gas-phase dissociative electron attachment e⁻ + P(OMe)2 → P(OMe) + OCH3⁻ by r2SCAN-D4//ωB97X-D3(BJ) (remark: not checked against measurements) => thermochemical threshold energy at 0 K 1.99 eV
NiSi (Pnma, No. 62), cleavage along the (001) plane, MnP-type, b < a < c, cleaved between atomic layers 0.93 Å apart, both faces Si-terminated by r²SCAN => traction (at a rigid opening of 1.4 Å) 16.2 GPa, traction (at a rigid opening of 1.9 Å) 8.00 GPa, traction (at a rigid opening of 2.6 Å) 2.74 GPa, traction (at a rigid opening of 3.6 Å) 0.57 GPa
Si, O–F defect pair (Oᵢ–Fᵢ), charge -1, atom: O with 2 Si at 1.65 Å, part of the defect by HSE06 ΔSCF on r2SCAN geometries (remark: such values missed their lab check; one k-point can split like atoms by about 0.3 eV) => core-level O 1s binding-energy shift (relative to interstitial O at charge 0) -0.56 eV
N₂ at an tellurium site in freestanding monolayer 2H-MoTe₂ by rev-vdW-DF2 (remark: such values missed their lab check) => transition level above valence band (0/-1) 0.88 eV, transition level below conduction band (0/-1) 0.23 eV, transition level relative to the vacuum level (0/-1) -4.20 eV
Mg and Ti co-doped wurtzite AlN (16.7% and 16.7% of cation sites, respectively), (0001) layer biaxially strained by -3%, one quasi-random Al₃₂Mg₈Ti₈N₄₈ structure, one polar domain by GGA-PBEsol (remark: not checked against measurements) => piezoelectric constant e33 1.15 C/m², piezoelectric constant e31 -0.74 C/m², piezoelectric constant e15 -0.47 C/m², piezoelectric constant e31,f of a clamped film -1.18 C/m²
Pca2₁ ZrO₂ with 6.25% In on cation sites, compensated by vacancies on 1.56% of O sites, (001) film, biaxial strain ε = -2%, one quasi-random cation arrangement in a Zr₃₀In₂O₆₃ cell by DFT-LDA (remark: not checked against measurements) => lattice constant a 5.108 Å, lattice constant b 4.924 Å, lattice constant c 5.124 Å
baddeleyite-type HfO₂, vacancy–C defect pair (V_O–C_O), charge +1, spin 1/2, on the O site with 4 Hf at a mean 2.20 Å and the O site with 3 Hf at a mean 2.08 Å, about C1 symmetry, nucleus: O with 4 Hf at 2.13 to 2.31 Å, 2.65 Å from the atom with the most spin by HSE (remark: this charge is never the stable one) => isotropic ¹⁷O hyperfine coupling a -31.0 MHz, axial ¹⁷O hyperfine coupling b (A∥ = a + 2b) -10.8 MHz, net spin on the atom (in its Voronoi cell) 0.068 electrons, net s spin on the atom (in its PAW sphere) 0.004 electrons, net p spin on the atom (in its PAW sphere) 0.053 electrons
pristine Ru(0001), bis(ethylcyclopentadienyl)ruthenium adsorbed on a full inhibitor layer of pivalic acid (bound by tBuCOOH → C5H9O2* + ½ H2; 3.8 per nm²), less one molecule per cell,, lateral cell area: 1.57 nm² by r2SCAN+rVV10 (remark: the inhibitors move aside, over an unknown barrier) => shortest distance from the molecule's H to an inhibitor's H 2.13 Å, height of the precursor's Ru above the undisturbed layer's top heavy atom 2.3 Å, net Bader charge of the adsorbed molecule 0.01 e
bond scission of adsorbed MoO(C₆H₆) that gives Mo(C₆H₆)* and O* on molybdenum (321) by harmonic transition-state theory on r2SCAN+rVV10//rev-vdW-DF2 (remark: the same calculation in rev-vdW-DF2 missed its lab check on barriers; only an estimate, as no saddle converged) => log10 of the forward rate constant in s⁻¹ (200 °C) 4.6, log10 of the forward rate constant in s⁻¹ (300 °C) 6.1, log10 of the forward rate constant in s⁻¹ (400 °C) 7.1, log10 of the backward rate constant in s⁻¹ (300 °C, per site at unit coverages) 8.1
gas-phase dissociative electron attachment e⁻ + CuEt → Cu + C2H5⁻ by r2SCAN-D4//ωB97X-D3(BJ) (remark: not checked against measurements) => thermochemical threshold energy at 0 K 2.65 eV
calcium and tantalum co-doped AlN, hexagonal BN-like polymorph with planarity enforced, 8.33% and 4.17% of cation sites respectively, zero stress, one Al₄₂Ca₄Ta₂N₄₈ special quasirandom structure (SQS) by r2SCAN+rVV10 (remark: not checked against measurements) => lattice constant a 3.362 Å, lattice constant c 4.229 Å
amorphous InGaZnO₄ cooled from the melt at 270 K/ps, O atom (bonded to 1 In, 1 Ga and 2 Zn; 2.87 Å from the defect) at an O vacancy holding one H (charge -1; as H on metal; the missing O was bonded to 1 In, 1 Ga and 2 Zn; nearest metals Ga at 1.9 Å, Zn at 2.1 Å, In at 2.3 Å, Ga at 2.4 Å and Zn at 2.5 Å) by LAK on r2SCAN geometries (remark: such values missed their lab check; a learned potential made the glass; metals trap two of the electrons, and in HSE06 such forms are almost never as stable as charge +1) => quadrupole coupling C_Q of ¹⁷O -3.15 MHz
amorphous indium gallium zinc oxide with an atomic ratio of In:Ga:Zn = 2:2:1, O atom (bonded to 2 In and 2 Zn; 3.08 Å from the defect) at interstitial H (charge -1; as a hydroxyl; nearest metals Zn at 2.5 Å, In at 2.7 Å, In at 2.8 Å, Ga at 2.9 Å and Zn at 2.9 Å) by r²SCAN (remark: not checked against measurements; a learned potential made the glass; it may ionize in a larger cell; metals trap two of the electrons, and in HSE06 such forms are almost never as stable as charge +1; includes a lasting rearrangement of the glass; without the cell's charged background, about 0.2 eV higher per unit of positive charge; with the core hole its sign may differ) => initial-state O 1s binding-energy shift (relative to its element's mean in the defect-free film) 0.24 eV, initial-state O 1s binding-energy shift (relative to the same atom without the defect) 0.12 eV
the gas-phase dissociative electron attachment e⁻ + ReO2H → ReO2 + H⁻ by ωB97M-V//ωB97X-D3(BJ) (remark: not checked against measurements; a ground state's spin is unsure) => thermochemical threshold energy at 0 K 2.57 eV
wurtzite CoO(0001) with 5.7 bridging OH per nm² (a model of cobalt's native oxide), reaction Ru(tmm)(CO)3 → C7H5O3Ru* + H* (by C-H scission; Ru(tmm)(CO)3 = tricarbonyl(trimethylenemethane)ruthenium) at a full inhibitor layer of acetic acid (bound by AcOH + OH* → C2H3O2* + H2O; 5.7 per nm²), 1.40 nm² cell, gas at 10 Pa by transition-state theory on optB88-vdW//r2SCAN+rVV10 (remark: not checked against measurements; from a constrained structure, not a true saddle; this method nearly closes the oxide's gap; with estimated vibrations) => log10 of the rate constant of the reaction from the adsorbed state in s⁻¹ (250 °C) -18.3
CoAl (Pm-3m, No. 221), unsupported 1.2-nm-thick nanosheet with (110) faces, made, thickness: 6 atomic layers, adsorbate: H (ordered, top side only), coverage: 8.9 atoms/nm² by RPBE on rescaled PBEsol geometries => density of states at the Fermi level (per atom of the conductor) 0.443 states/(eV atom)
Sc-doped monoclinic HfO₂ (P21/c) with Sc on 6.25% of cation sites and charge-compensating vacancies on 1.56% of O sites, epitaxially strained to the (111) plane of the polar phase at -1% biaxial strain, in its own lowest-energy orientation, single Hf₃₀Sc₂O₆₃ SQS by DFT-LDA (remark: not checked against measurements; the monoclinic phase is strongly distorted) => shortest edge of the pseudocubic cell 4.996 Å, middle edge of the pseudocubic cell 5.106 Å, longest edge of the pseudocubic cell 5.293 Å
gas-phase EI fragmentation pathway IF₆ + e⁻ → IF₅ + F⁺ + 2e⁻ by B2GP-PLYP-D3(BJ)//ωB97X-D3(BJ) (remark: not checked against measurements) => thermochemical threshold energy at 0 K 18.31 eV
gas-phase reaction NbCl4(OEt) → NbCl4 + OEt by PBE0-D3(BJ) => Nb-O distance to the leaving ligand in the reactant 1.831 Å, total Wiberg-Mayer bond order to the leaving ligand 1.16, relaxed force constant of the bond that breaks 444 N/m, Bader charge on the leaving ligand in the reactant -0.41 e, electronic dissociation energy to unrelaxed fragments 403 kJ/mol
CuAu-ordered Ga₀.₅Al₀.₅As (P-4m2, No. 115), Rh-for-Ga substitution (Rh_Ga), chemically ordered alloy by HSE => distance from the Rh atom to its nearest neighbour, As (charge +2) 2.36 Å, displacement of the Rh atom from the lattice site (charge +2) 0.07 Å, distance from the Rh atom to its nearest neighbour, As (charge +1) 2.39 Å, displacement of the Rh atom from the lattice site (charge +1) 0.05 Å, distance from the Rh atom to its nearest neighbour, As (charge 0) 2.40 Å, displacement of the Rh atom from the lattice site (charge 0) 0.00 Å
In-doped layered hexagonal Al₀.₇₅Sc₀.₂₅N (4.17% of cation sites, layers held flat), zero stress, one Al₃₄Sc₁₂In₂N₄₈ special quasirandom structure (SQS) by DFT-LDA (remark: not checked against measurements) => energy relative to the wurtzite phase 97.3 meV per formula unit
ordered Hf₀.₅Zr₀.₅O₂ (Pc, No. 7), F–F defect pair (F_O–F_O), ordered phase of the alloy, minimum-energy defect configuration at each q by HSE (remark: not checked against measurements) => relaxation volume (charge -2, Fermi level at the valence band top) 5.7 Å³, relaxation volume (charge -2, Fermi level at the conduction band bottom) 2.2 Å³, slope of the formation energy with tensile biaxial strain in the (001) plane (charge -2, Fermi level at the valence band top) 25 meV/%, slope of the formation energy with tensile strain under uniaxial stress along [100] (charge -2, Fermi level at the valence band top) 80 meV/%
amorphous indium gallium zinc oxide with an atomic ratio of In:Ga:Zn = 1:3:2, Zn atom (bonded to 5 O; 3.28 Å from the defect) at an O vacancy holding one H (charge +1; as H on metal; the missing O was bonded to 1 In, 1 Ga and 1 Zn; nearest metals Zn at 1.7 Å, Ga at 2.0 Å, In at 2.6 Å, Ga at 3.1 Å and Ga at 3.2 Å) by LAK on r2SCAN geometries (remark: such values missed their lab check; a learned potential made the glass) => quadrupole coupling C_Q of ⁶⁷Zn 17.5 MHz
Ti₂AlN (P6₃/mmc, No. 194), vacancy-assisted W migration, substitutional on the Al site, paired with V_Al by HSE06 on r2SCAN geometries (remark: not checked against measurements; a hybrid on so coarse a k-mesh is unreliable in a metal; activation energies built on it missed their lab check) => migration barrier (within the (001) plane) 1.33 eV, top of the highest hop in which the guest moves (above the lowest guest-vacancy pair) 1.33 eV